Simulation summary

gallium tantalate (space group P2_1) by r2SCAN -> electronic permittivity by r2SCAN 5.02